First-principles data

DFT-r2SCAN gives Nb3YC3 in C2/m, No. 12 an average volume per atom of 14.0 A^3/atom.